Computed values

With r2SCAN+rVV10, we obtain for the reaction HfCp(NMe2)3 → C11H22HfN3* + H* (by C-H scission; HfCp(NMe2)3 = (cyclopentadienyl)tris(dimethylamido)hafnium) at a full inhibitor layer of iodoethane (bound by EtI → C2H4* + I* + ½ H2; 2.7 per nm²) on W (110), bare (surface cell area 1.48 nm²) (remark: an unconfirmed saddle; the inhibitors move aside, over an unknown barrier) a Bader charge of the reacting W atom at the transition state of 0.18 e, a Bader charge of the reacting C atom at the transition state of 0.57 e and a Bader charge of the reacting H atom at the transition state of -0.44 e.